Relaxed structures from a DFT study of these cases, among others:
- the reaction 1/2 Cl2(g) → Cl(surface) on initially bare CoSi2(111), ending in a Si-Co-Si trilayer, after adsorbing 0.9 Cl per nm²
- the reaction Cl(g) → Cl(surface) on initially bare CoSi2(111), ending in a Si-Co-Si trilayer, after adsorbing 0.9 Cl per nm²
- the reaction HCl(g) → Cl(surface) + 1/2 H2(g) on initially bare CoSi2(111), ending in a Si-Co-Si trilayer, after adsorbing 0.9 Cl per nm²
- the removal of one surface atom as Co(g) on initially bare CoSi2(111), ending in a Si-Co-Si trilayer, after adsorbing 0.9 Cl per nm²
- the removal of one surface atom as Co(g) on bare CoSi2(111), ending in a Si-Co-Si trilayer
- the reaction 1/2 Cl2(g) → Cl(surface) on initially bare CoSi2(111), ending in a Si-Co-Si trilayer, after adsorbing 3.6 Cl per nm²
- the reaction Cl(g) → Cl(surface) on initially bare CoSi2(111), ending in a Si-Co-Si trilayer, after adsorbing 3.6 Cl per nm²
- the reaction HCl(g) → Cl(surface) + 1/2 H2(g) on initially bare CoSi2(111), ending in a Si-Co-Si trilayer, after adsorbing 3.6 Cl per nm²

They can include metastable forms and reference structures, such as a clean host or a free molecule. Learned potentials proposed many of the starting structures, and made any amorphous part.

The surface at one coverage (ClCo27Si54), relaxed in r2SCAN+rVV10 with the first 27 atoms held:
82
Lattice="11.2586 0 0 -5.6293 9.7502 0 0 0 27" pbc="T T F"
Si 0 0 2
Si 3.753 0 2
Si 7.506 0 2
Si -1.876 3.25 2
Si 1.876 3.25 2
Si 5.629 3.25 2
Si -3.753 6.5 2
Si 0 6.5 2
Si 3.753 6.5 2
Co 0 2.167 2.766
Co 3.753 2.167 2.766
Co 7.506 2.167 2.766
Co -1.876 5.417 2.766
Co 1.876 5.417 2.766
Co 5.629 5.417 2.766
Co -3.753 8.667 2.766
Co 0 8.667 2.766
Co 3.753 8.667 2.766
Si 1.876 1.083 3.532
Si 5.629 1.083 3.532
Si 9.382 1.083 3.532
Si 0 4.333 3.532
Si 3.753 4.333 3.532
Si 7.506 4.333 3.532
Si -1.876 7.583 3.532
Si 1.876 7.583 3.532
Si 5.629 7.583 3.532
Si -0.003 2.168 5.043
Si 3.769 2.169 5.04
Si 7.509 2.167 5.035
Si -1.875 5.414 5.035
Si 1.866 5.415 5.047
Si 5.658 5.4 5.042
Si -3.747 8.652 5.04
Si 0.002 8.666 5.035
Si 3.749 8.677 5.047
Co 1.881 1.081 5.83
Co 5.638 1.081 5.837
Co 3.767 4.339 5.828
Co -1.87 7.578 5.837
Co 1.873 7.585 5.844
Co 5.632 7.569 5.828
Co 9.382 1.104 5.871
Co -0.018 4.323 5.871
Co 7.533 4.318 5.865
Si 5.639 3.247 6.632
Si 1.886 3.251 6.577
Si -3.745 6.493 6.632
Si 0.002 6.499 6.642
Si 3.753 6.5 6.627
Si -1.86 9.741 6.618
Si 1.878 9.749 6.642
Si 5.633 9.741 6.578
Si -1.877 3.25 6.719
Si 1.942 1.046 8.113
Si 5.633 1.074 8.123
Si 3.767 4.337 8.118
Si -1.866 7.585 8.123
Si 1.879 7.582 8.138
Si 5.633 7.569 8.118
Si 9.392 1.094 8.164
Si -0.004 4.319 8.164
Si 7.527 4.322 8.161
Co 7.524 -0.001 8.944
Co 1.894 3.232 8.855
Co 5.629 3.261 8.928
Co 0.01 6.484 8.944
Co 3.76 6.496 8.924
Co 7.496 6.496 8.928
Co -5.604 9.745 8.856
Co -1.849 9.735 8.922
Co 9.365 3.26 9.105
Si 0.097 2.111 9.524
Si 7.414 2.13 9.575
Si 3.763 2.156 9.57
Si 1.898 5.407 9.558
Si 5.615 5.425 9.593
Si -1.89 5.514 9.575
Si -3.739 8.664 9.57
Si 0.015 8.658 9.611
Si 3.772 8.654 9.558
Cl -1.015 2.754 11.265

The surface at one coverage (Cl4Co27Si54), relaxed in r2SCAN+rVV10 with the first 27 atoms held:
85
Lattice="11.2586 0 0 -5.6293 9.7502 0 0 0 27" pbc="T T F"
Si 0 0 2
Si 3.753 0 2
Si 7.506 0 2
Si -1.876 3.25 2
Si 1.876 3.25 2
Si 5.629 3.25 2
Si -3.753 6.5 2
Si 0 6.5 2
Si 3.753 6.5 2
Co 0 2.167 2.766
Co 3.753 2.167 2.766
Co 7.506 2.167 2.766
Co -1.876 5.417 2.766
Co 1.876 5.417 2.766
Co 5.629 5.417 2.766
Co -3.753 8.667 2.766
Co 0 8.667 2.766
Co 3.753 8.667 2.766
Si 1.876 1.083 3.532
Si 5.629 1.083 3.532
Si 9.382 1.083 3.532
Si 0 4.333 3.532
Si 3.753 4.333 3.532
Si 7.506 4.333 3.532
Si -1.876 7.583 3.532
Si 1.876 7.583 3.532
Si 5.629 7.583 3.532
Si 0.006 2.153 5.031
Si 3.746 2.171 5.043
Si 7.508 2.162 5.041
Si -1.881 5.419 5.039
Si 1.892 5.418 5.031
Si 5.621 5.435 5.043
Si -3.773 8.665 5.043
Si 0.005 8.668 5.041
Si 3.762 8.662 5.023
Co 9.396 1.07 5.833
Co 0.009 4.328 5.813
Co 1.895 7.578 5.833
Co 1.87 1.078 5.853
Co 5.632 1.082 5.895
Co 3.754 4.342 5.853
Co 7.51 4.336 5.866
Co -1.877 7.578 5.866
Co 5.616 7.591 5.852
Si 3.739 0 6.531
Si -1.861 3.237 6.479
Si 5.622 3.262 6.532
Si 0.018 6.493 6.479
Si 1.9 9.736 6.517
Si 1.881 3.248 6.55
Si 3.758 6.505 6.642
Si 7.487 6.511 6.575
Si 5.628 9.743 6.642
Si 1.826 1.099 8.144
Si 9.393 1.07 8.118
Si -0.016 4.343 8.098
Si 3.714 4.369 8.144
Si 1.893 7.581 8.118
Si 5.585 7.609 8.131
Si 5.609 1.095 8.236
Si 7.481 4.371 8.191
Si -1.921 7.586 8.191
Co 9.371 3.26 8.713
Co -0.014 6.505 8.713
Co 3.71 0.008 8.781
Co 1.827 3.278 8.823
Co 5.601 3.282 8.782
Co 1.881 9.748 8.759
Co 7.464 6.524 8.856
Co 11.227 0.021 8.979
Co 3.719 6.517 8.979
Si 7.51 2.178 9.45
Si -0.008 8.658 9.45
Si -0.034 2.196 9.473
Si 3.703 2.195 9.48
Si -1.882 5.42 9.484
Si 1.834 5.431 9.473
Si 5.595 5.452 9.505
Si -3.801 8.679 9.505
Si 3.736 8.677 9.547
Cl 7.539 2.171 11.518
Cl 0.014 8.635 11.518
Cl 3.743 2.174 11.551
Cl -1.767 5.354 11.55

The surface at one coverage (Cl4Co27Si54), relaxed in r2SCAN+rVV10 with the first 27 atoms held:
85
Lattice="11.2586 0 0 -5.6293 9.7502 0 0 0 27" pbc="T T F"
Si 0 0 2
Si 3.753 0 2
Si 7.506 0 2
Si -1.876 3.25 2
Si 1.876 3.25 2
Si 5.629 3.25 2
Si -3.753 6.5 2
Si 0 6.5 2
Si 3.753 6.5 2
Co 0 2.167 2.766
Co 3.753 2.167 2.766
Co 7.506 2.167 2.766
Co -1.876 5.417 2.766
Co 1.876 5.417 2.766
Co 5.629 5.417 2.766
Co -3.753 8.667 2.766
Co 0 8.667 2.766
Co 3.753 8.667 2.766
Si 1.876 1.083 3.532
Si 5.629 1.083 3.532
Si 9.382 1.083 3.532
Si 0 4.333 3.532
Si 3.753 4.333 3.532
Si 7.506 4.333 3.532
Si -1.876 7.583 3.532
Si 1.876 7.583 3.532
Si 5.629 7.583 3.532
Si 7.517 2.149 5.039
Si 0.003 2.166 5.028
Si 3.737 2.173 5.042
Si -1.857 5.414 5.043
Si 1.88 5.415 5.037
Si -3.779 8.694 5.04
Si 0.033 8.672 5.026
Si 3.756 8.696 5.025
Si 5.614 5.418 5.051
Co 5.629 1.075 5.818
Co 7.518 4.327 5.845
Co -1.866 7.603 5.794
Co 1.913 7.585 5.835
Co 1.859 1.092 5.886
Co 9.404 1.092 5.88
Co 0.01 4.32 5.868
Co 3.74 4.343 5.882
Co 5.599 7.598 5.864
Si -3.744 6.518 6.492
Si 0.012 6.512 6.544
Si 3.756 0.017 6.613
Si 7.51 0.008 6.612
Si 5.627 3.239 6.588
Si -1.859 3.243 6.654
Si 1.879 3.246 6.678
Si 3.747 6.498 6.686
Si 5.629 9.747 6.69
Si 5.623 1.073 8.085
Si 7.572 4.289 8.12
Si -0.005 4.384 8.133
Si -1.852 7.648 8.056
Si 1.879 7.618 8.102
Si 5.626 7.575 8.137
Si 1.886 1.084 8.162
Si 9.38 1.099 8.155
Si 3.748 4.348 8.166
Co -3.725 6.489 8.751
Co -0.007 6.55 8.822
Co 3.751 0.014 8.941
Co 7.497 0.017 8.926
Co 5.645 3.272 8.875
Co -1.851 3.239 9.027
Co 1.866 3.248 9.02
Co 3.731 6.514 9.06
Co 5.631 9.669 9.075
Si 0.008 2.135 9.457
Si 3.845 2.139 9.538
Si 7.421 2.134 9.538
Si 5.739 5.393 9.478
Si -1.866 5.533 9.491
Si 1.795 5.507 9.525
Si -3.669 8.578 9.505
Si 3.658 8.695 9.5
Si -0.009 8.679 9.583
Cl -1.893 4.211 11.216
Cl 1.808 4.184 11.247
Cl 4.707 6.111 11.231
Cl 0.037 0.976 11.262

The surface at one coverage (Cl4Co27Si54), relaxed in r2SCAN+rVV10 with the first 27 atoms held:
85
Lattice="11.2586 0 0 -5.6293 9.7502 0 0 0 27" pbc="T T F"
Si 0 0 2
Si 3.753 0 2
Si 7.506 0 2
Si -1.876 3.25 2
Si 1.876 3.25 2
Si 5.629 3.25 2
Si -3.753 6.5 2
Si 0 6.5 2
Si 3.753 6.5 2
Co 0 2.167 2.766
Co 3.753 2.167 2.766
Co 7.506 2.167 2.766
Co -1.876 5.417 2.766
Co 1.876 5.417 2.766
Co 5.629 5.417 2.766
Co -3.753 8.667 2.766
Co 0 8.667 2.766
Co 3.753 8.667 2.766
Si 1.876 1.083 3.532
Si 5.629 1.083 3.532
Si 9.382 1.083 3.532
Si 0 4.333 3.532
Si 3.753 4.333 3.532
Si 7.506 4.333 3.532
Si -1.876 7.583 3.532
Si 1.876 7.583 3.532
Si 5.629 7.583 3.532
Si -1.873 5.419 4.995
Si 1.879 5.419 4.995
Si 5.632 5.421 4.99
Si -3.747 8.721 5.029
Si 0.002 8.718 5.032
Si 3.75 8.722 5.03
Si 0.001 2.13 5.062
Si 3.755 2.129 5.064
Si 7.507 2.129 5.064
Co -1.873 7.599 5.76
Co 1.879 7.599 5.76
Co 5.632 7.604 5.754
Co 0.004 4.371 5.882
Co 3.758 4.371 5.874
Co 7.507 4.372 5.874
Co 1.881 1.073 6.044
Co 5.633 1.067 6.047
Co 9.385 1.074 6.045
Si -3.748 6.554 6.348
Si 3.756 6.554 6.348
Si -1.87 3.279 6.419
Si 1.879 3.278 6.419
Si 5.633 3.279 6.423
Si 0.004 6.554 6.363
Si -1.874 9.621 6.684
Si 1.885 9.62 6.685
Si 5.635 9.623 6.668
Si -1.87 7.142 8.027
Si 1.883 7.143 8.026
Si 5.636 7.119 8.015
Si 3.762 3.758 8.142
Si 7.511 3.758 8.142
Si 0.007 3.767 8.172
Si 1.867 0.449 8.314
Si 5.636 0.436 8.301
Si 9.405 0.448 8.315
Co 1.888 2.632 8.544
Co 9.383 2.632 8.545
Co 0.006 5.946 8.495
Co 3.758 5.931 8.472
Co 7.513 5.931 8.472
Co 5.636 2.621 8.566
Co 5.635 9.145 8.976
Co -1.873 9.166 9.022
Co 1.887 9.166 9.023
Si -1.876 4.876 9.388
Si 1.885 4.876 9.387
Si 5.633 4.88 9.379
Si 3.755 1.646 9.464
Si 7.513 1.646 9.465
Si 0.004 1.657 9.545
Si -3.748 7.963 9.509
Si 0.004 7.98 9.537
Si 3.756 7.963 9.509
Cl 1.895 4.971 11.45
Cl 5.636 4.951 11.446
Cl -1.882 4.971 11.451
Cl 0.008 1.749 11.606

The surface at one coverage (Cl9Co27Si54), relaxed in r2SCAN+rVV10 with the first 27 atoms held:
90
Lattice="11.2586 0 0 -5.6293 9.7502 0 0 0 27" pbc="T T F"
Si 0 0 2
Si 3.753 0 2
Si 7.506 0 2
Si -1.876 3.25 2
Si 1.876 3.25 2
Si 5.629 3.25 2
Si -3.753 6.5 2
Si 0 6.5 2
Si 3.753 6.5 2
Co 0 2.167 2.766
Co 3.753 2.167 2.766
Co 7.506 2.167 2.766
Co -1.876 5.417 2.766
Co 1.876 5.417 2.766
Co 5.629 5.417 2.766
Co -3.753 8.667 2.766
Co 0 8.667 2.766
Co 3.753 8.667 2.766
Si 1.876 1.083 3.532
Si 5.629 1.083 3.532
Si 9.382 1.083 3.532
Si 0 4.333 3.532
Si 3.753 4.333 3.532
Si 7.506 4.333 3.532
Si -1.876 7.583 3.532
Si 1.876 7.583 3.532
Si 5.629 7.583 3.532
Si -0.011 2.158 5.007
Si 3.742 2.158 5.007
Si 7.495 2.158 5.007
Si -1.887 5.408 5.007
Si 1.866 5.408 5.007
Si 5.619 5.408 5.007
Si -3.763 8.658 5.007
Si -0.011 8.658 5.007
Si 3.742 8.658 5.007
Co 1.859 1.07 5.886
Co 5.612 1.07 5.887
Co 9.365 1.07 5.887
Co -0.017 4.32 5.887
Co 3.736 4.32 5.887
Co 7.489 4.32 5.887
Co -1.893 7.57 5.887
Co 1.859 7.57 5.887
Co 5.612 7.57 5.886
Si 1.875 3.244 6.408
Si 5.628 3.244 6.408
Si 9.381 3.244 6.408
Si -0.001 6.494 6.408
Si 3.752 6.494 6.408
Si 7.504 6.494 6.408
Si -1.878 9.744 6.408
Si 1.875 9.744 6.408
Si 5.628 9.744 6.408
Si 2.641 1.516 8.152
Si 6.394 1.516 8.152
Si 10.147 1.516 8.152
Si 0.765 4.766 8.153
Si 4.518 4.766 8.152
Si 8.271 4.766 8.152
Si -1.112 8.017 8.152
Si 2.641 8.017 8.152
Si 6.394 8.016 8.153
Co 0.782 0.443 8.438
Co 4.535 0.444 8.439
Co 8.287 0.444 8.439
Co -1.094 3.694 8.439
Co 2.658 3.693 8.439
Co 6.411 3.694 8.439
Co -2.971 6.944 8.439
Co 0.782 6.944 8.439
Co 4.534 6.944 8.439
Si 0.79 2.618 9.451
Si 4.542 2.618 9.451
Si 8.295 2.618 9.451
Si -1.087 5.868 9.45
Si 2.666 5.868 9.451
Si 6.419 5.868 9.451
Si -2.963 9.118 9.45
Si 0.79 9.118 9.45
Si 4.543 9.118 9.451
Cl 0.734 2.582 11.495
Cl 4.485 2.582 11.495
Cl 8.239 2.582 11.495
Cl -1.144 5.832 11.495
Cl 2.608 5.831 11.495
Cl 6.362 5.832 11.495
Cl -3.02 9.082 11.495
Cl 0.732 9.082 11.495
Cl 4.486 9.083 11.495

The surface at one coverage (Cl14Co27Si54), relaxed in r2SCAN+rVV10 with the first 27 atoms held:
95
Lattice="11.2586 0 0 -5.6293 9.7502 0 0 0 27" pbc="T T F"
Si 0 0 2
Si 3.753 0 2
Si 7.506 0 2
Si -1.876 3.25 2
Si 1.876 3.25 2
Si 5.629 3.25 2
Si -3.753 6.5 2
Si 0 6.5 2
Si 3.753 6.5 2
Co 0 2.167 2.766
Co 3.753 2.167 2.766
Co 7.506 2.167 2.766
Co -1.876 5.417 2.766
Co 1.876 5.417 2.766
Co 5.629 5.417 2.766
Co -3.753 8.667 2.766
Co 0 8.667 2.766
Co 3.753 8.667 2.766
Si 1.876 1.083 3.532
Si 5.629 1.083 3.532
Si 9.382 1.083 3.532
Si 0 4.333 3.532
Si 3.753 4.333 3.532
Si 7.506 4.333 3.532
Si -1.876 7.583 3.532
Si 1.876 7.583 3.532
Si 5.629 7.583 3.532
Si -0.023 2.153 5.038
Si 3.773 2.163 5.038
Si 7.503 2.165 5.019
Si -1.887 5.397 5.03
Si 1.884 5.417 5.021
Si 5.64 5.407 5.035
Si -3.755 8.672 5.01
Si 0.018 8.69 5.034
Si 3.744 8.685 5.045
Co 7.506 4.328 5.837
Co -1.881 7.592 5.827
Co 1.875 1.07 5.865
Co 5.637 1.083 5.854
Co 9.363 1.088 5.879
Co -0.008 4.317 5.86
Co 3.765 4.333 5.871
Co 1.878 7.594 5.908
Co 5.642 7.593 5.867
Si 3.777 0.013 6.508
Si 11.227 0.021 6.516
Si 1.884 3.244 6.489
Si -0.01 6.494 6.453
Si 3.767 6.504 6.508
Si 7.512 6.473 6.486
Si 5.67 3.227 6.617
Si 9.343 3.231 6.62
Si 7.5 0.05 6.652
Si -1.647 7.502 8.039
Si 5.534 1.041 8.143
Si 1.91 1.354 8.119
Si -0.167 4.186 8.113
Si 3.98 4.234 8.138
Si 7.491 4.44 8.109
Si 5.414 7.45 8.125
Si 9.461 1.041 8.192
Si 1.88 7.848 8.184
Co 0.247 6.341 8.717
Co -3.722 6.705 8.726
Co -5.428 9.654 8.737
Co 1.913 3.523 8.755
Co 3.525 6.379 8.781
Co -2.047 9.662 8.756
Co 7.46 0.161 9.03
Co 5.792 3.183 9.015
Co 9.251 3.231 8.982
Si -1.843 5.507 9.342
Si 0.055 2.15 9.506
Si 3.774 2.172 9.523
Si 5.659 5.438 9.533
Si -0.088 8.598 9.518
Si 3.808 8.675 9.527
Cl -3.741 8.664 10.076
Cl 1.891 5.378 10.174
Si 6.565 2.756 11.052
Cl 7.039 0.656 11.346
Cl 8.652 3.236 11.26
Cl 3.488 1.784 11.548
Cl 5.786 5.978 11.529
Cl 0.278 2.139 11.56
Cl 4.137 8.772 11.563
Cl -1.66 6.114 11.658
Si -0.485 7.964 11.814
Cl 1.231 7.331 12.749
Cl 6.055 3.176 13.009
Cl -3.692 9.027 13.441
Si -1.719 8.649 13.737
Cl 4.811 0.475 14.637
Cl -1.592 7.044 14.996

The surface at one coverage (Cl14Co27Si54), relaxed in r2SCAN+rVV10 with the first 27 atoms held:
95
Lattice="11.2586 0 0 -5.6293 9.7502 0 0 0 27" pbc="T T F"
Si 0 0 2
Si 3.753 0 2
Si 7.506 0 2
Si -1.876 3.25 2
Si 1.876 3.25 2
Si 5.629 3.25 2
Si -3.753 6.5 2
Si 0 6.5 2
Si 3.753 6.5 2
Co 0 2.167 2.766
Co 3.753 2.167 2.766
Co 7.506 2.167 2.766
Co -1.876 5.417 2.766
Co 1.876 5.417 2.766
Co 5.629 5.417 2.766
Co -3.753 8.667 2.766
Co 0 8.667 2.766
Co 3.753 8.667 2.766
Si 1.876 1.083 3.532
Si 5.629 1.083 3.532
Si 9.382 1.083 3.532
Si 0 4.333 3.532
Si 3.753 4.333 3.532
Si 7.506 4.333 3.532
Si -1.876 7.583 3.532
Si 1.876 7.583 3.532
Si 5.629 7.583 3.532
Si -0.004 2.155 5.032
Si 3.762 2.161 5.035
Si 7.504 2.155 5.021
Si -1.885 5.413 5.033
Si 1.884 5.439 5.014
Si 5.64 5.416 5.037
Si -3.755 8.665 5.019
Si 0.006 8.673 5.033
Si 3.752 8.673 5.042
Co 0.013 4.339 5.83
Co -1.883 7.581 5.846
Co 1.876 1.073 5.862
Co 5.637 1.073 5.852
Co 9.374 1.08 5.866
Co 3.753 4.346 5.853
Co 7.505 4.322 5.889
Co 1.877 7.608 5.897
Co 5.639 7.581 5.872
Si 3.773 0.004 6.508
Si 11.238 0.008 6.523
Si -1.861 3.246 6.478
Si 5.628 3.234 6.505
Si 1.881 3.253 6.486
Si -0.001 6.5 6.488
Si 3.754 6.507 6.516
Si 7.509 6.49 6.54
Si 7.508 0.049 6.634
Si 1.86 1.354 8.118
Si -0.2 4.227 8.087
Si 3.969 4.248 8.118
Si -1.683 7.452 8.089
Si 5.404 7.456 8.139
Si 5.522 0.985 8.151
Si 9.479 0.997 8.183
Si 7.478 4.562 8.22
Si 1.864 7.843 8.175
Co 5.805 3.157 8.748
Co 9.19 3.18 8.714
Co 1.879 3.532 8.743
Co 0.23 6.358 8.748
Co -2.1 9.644 8.749
Co 3.494 6.376 8.792
Co -3.75 6.778 8.805
Co -5.423 9.648 8.756
Co 7.498 0.176 8.995
Si -0.03 2.195 9.448
Si 3.765 2.178 9.394
Si -1.857 5.426 9.463
Si -0.096 8.607 9.486
Si 3.791 8.652 9.513
Si 5.607 5.447 9.57
Cl 1.855 5.38 10.155
Cl -3.725 8.716 10.164
Cl 7.141 0.722 11.439
Cl -0.036 2.244 11.512
Cl 3.819 2.206 11.453
Cl -1.623 5.606 11.513
Cl 4.23 8.599 11.526
Si 0.168 8.864 11.813
Si 5.771 5.368 11.963
Cl 6.862 3.703 12.416
Cl 1.315 7.395 12.657
Cl 3.96 5.231 12.897
Cl 6.745 6.901 12.884
Cl 2.461 0.138 13.504
Si -1.224 9.338 13.714
Cl 5.415 1.07 14.685
Cl -1.252 7.657 14.862

The surface at one coverage (Cl18Co27Si54, net moment 0.6 μB), relaxed in r2SCAN+rVV10 with the first 27 atoms held:
99
Lattice="11.2586 0 0 -5.6293 9.7502 0 0 0 27" pbc="T T F"
Si 0 0 2
Si 3.753 0 2
Si 7.506 0 2
Si -1.876 3.25 2
Si 1.876 3.25 2
Si 5.629 3.25 2
Si -3.753 6.5 2
Si 0 6.5 2
Si 3.753 6.5 2
Co 0 2.167 2.766
Co 3.753 2.167 2.766
Co 7.506 2.167 2.766
Co -1.876 5.417 2.766
Co 1.876 5.417 2.766
Co 5.629 5.417 2.766
Co -3.753 8.667 2.766
Co 0 8.667 2.766
Co 3.753 8.667 2.766
Si 1.876 1.083 3.532
Si 5.629 1.083 3.532
Si 9.382 1.083 3.532
Si 0 4.333 3.532
Si 3.753 4.333 3.532
Si 7.506 4.333 3.532
Si -1.876 7.583 3.532
Si 1.876 7.583 3.532
Si 5.629 7.583 3.532
Si -0.007 2.164 5.044
Si 3.761 2.164 5.041
Si 7.495 2.202 5.031
Si -1.869 5.412 5.026
Si 1.88 5.372 5.043
Si 5.635 5.406 5.021
Si 0.012 8.646 5.033
Si 3.731 8.634 5.037
Si -3.745 8.653 5.022
Co 5.654 1.078 5.84
Co 9.343 1.082 5.819
Co 3.808 4.299 5.85
Co 7.512 4.374 5.846
Co 1.868 7.537 5.838
Co 5.63 7.569 5.837
Co 1.875 1.086 5.933
Co -0.036 4.297 5.863
Co -1.864 7.568 5.869
Si -1.829 9.74 6.475
Si 5.571 9.745 6.458
Si 3.737 6.475 6.614
Si 1.87 9.694 6.556
Si 5.691 3.223 6.702
Si 9.335 3.236 6.665
Si 1.892 3.353 6.662
Si -3.745 6.51 6.655
Si 0.022 6.472 6.66
Si 5.44 0.966 8.105
Si 9.535 0.982 8.081
Si 3.955 4.348 8.138
Si 7.516 4.468 8.127
Si -1.757 7.395 8.141
Si 5.523 7.412 8.098
Si 1.841 1.487 8.184
Si -0.167 4.3 8.158
Si 1.854 7.584 8.174
Co -5.412 9.696 8.65
Co -2.171 9.649 8.669
Co 7.483 0.029 8.778
Co 3.689 6.457 8.948
Co 5.684 3.076 8.981
Co 9.263 3.102 8.986
Co 1.929 3.594 9.005
Co 0.095 6.422 8.967
Co -3.77 6.643 8.955
Si 3.835 8.665 9.463
Si 3.721 2.066 9.552
Si -0.015 2.172 9.611
Si -0.123 8.698 9.599
Cl 7.534 1.918 9.991
Cl -3.852 8.818 10.046
Si -2.041 4.365 10.816
Cl 5.499 4.045 11.091
Cl -0.404 5.704 11.084
Si 4.009 5.65 11.053
Cl -3.413 6.023 11.097
Cl 2.291 4.354 11.229
Cl 3.592 1.481 11.546
Cl 3.965 9.162 11.456
Cl 0.345 1.911 11.627
Si 0.014 8.899 12.081
Cl 8.936 3.51 12.665
Cl 1.415 7.487 12.689
Cl 6.532 0.875 12.768
Cl -3.611 8.841 13.384
Si 4.356 5.959 13.495
Si -1.648 8.449 13.771
Cl 6.18 5.213 14.036
Cl -1.525 6.495 14.331
Cl 2.946 4.8 14.422
Cl 4.294 7.801 14.367
Cl -1.11 9.598 15.364

The surface at one coverage (Cl18Co27Si54, net moment 5.2 μB), relaxed in r2SCAN+rVV10 with the first 27 atoms held:
99
Lattice="11.2586 0 0 -5.6293 9.7502 0 0 0 27" pbc="T T F"
Si 0 0 2
Si 3.753 0 2
Si 7.506 0 2
Si -1.876 3.25 2
Si 1.876 3.25 2
Si 5.629 3.25 2
Si -3.753 6.5 2
Si 0 6.5 2
Si 3.753 6.5 2
Co 0 2.167 2.766
Co 3.753 2.167 2.766
Co 7.506 2.167 2.766
Co -1.876 5.417 2.766
Co 1.876 5.417 2.766
Co 5.629 5.417 2.766
Co -3.753 8.667 2.766
Co 0 8.667 2.766
Co 3.753 8.667 2.766
Si 1.876 1.083 3.532
Si 5.629 1.083 3.532
Si 9.382 1.083 3.532
Si 0 4.333 3.532
Si 3.753 4.333 3.532
Si 7.506 4.333 3.532
Si -1.876 7.583 3.532
Si 1.876 7.583 3.532
Si 5.629 7.583 3.532
Si 3.768 2.137 5.022
Si 0.016 2.17 5.031
Si 7.484 2.186 5.008
Si -1.861 5.387 5.022
Si 1.855 5.436 5.008
Si 5.645 5.42 5.031
Si 3.768 8.637 5.022
Si -3.775 8.687 5.008
Si 0.016 8.67 5.031
Co 9.388 1.063 5.76
Co 3.758 4.313 5.76
Co -1.871 7.563 5.76
Co 1.883 1.071 5.964
Co 5.632 1.1 5.96
Co 0.003 4.35 5.96
Co 7.512 4.321 5.964
Co 1.883 7.571 5.964
Co 5.632 7.6 5.96
Si 7.527 0.028 6.421
Si 9.393 3.183 6.447
Si 1.898 3.278 6.421
Si 3.764 6.433 6.447
Si -3.731 6.528 6.421
Si -1.865 9.683 6.447
Si 11.224 0.04 6.498
Si 5.595 3.291 6.498
Si -0.034 6.541 6.498
Si 9.408 0.934 8.054
Si 3.779 4.184 8.054
Si -1.851 7.434 8.054
Si 4.833 1.3 8.218
Si -0.796 4.55 8.218
Si 4.833 7.8 8.218
Si 1.821 1.768 8.309
Si 7.45 5.019 8.309
Si 1.821 8.269 8.309
Co 7.032 0.75 8.552
Co 8.723 3.155 8.582
Co 1.403 4 8.552
Co 3.094 6.405 8.582
Co 7.032 7.25 8.552
Co -2.536 9.655 8.582
Co 0.213 0.101 8.7
Co 5.843 3.351 8.7
Co 0.213 6.601 8.7
Si -0.364 2.43 9.389
Si 5.265 5.68 9.39
Si -0.364 8.93 9.389
Cl 7.345 2.305 10.22
Cl 1.716 5.555 10.22
Cl -3.914 8.806 10.22
Cl 4.478 3.181 11.631
Cl -1.15 6.431 11.631
Cl 4.48 9.683 11.631
Si -0.42 1.875 11.69
Si 5.207 5.123 11.69
Si -0.421 8.374 11.69
Cl 1.565 1.91 12.22
Cl 7.192 5.157 12.22
Cl 1.564 8.409 12.22
Cl 7.801 1.98 13.722
Si 9.773 2.476 13.72
Cl 2.169 5.227 13.722
Si 4.141 5.723 13.72
Cl -3.459 8.478 13.722
Si -1.487 8.974 13.72
Cl 4.359 1.15 14.321
Cl -1.269 4.402 14.32
Cl 4.358 7.649 14.321
Cl -0.53 1.291 15.081
Cl 5.098 4.538 15.081
Cl -0.53 7.789 15.081
